1. trigonal Sn₄Se₅Te₃ (P3m1): vdW-DF2 (remark: doubtful: it includes the strain energy of another functional's geometry) formation enthalpy 0.1 eV atom⁻¹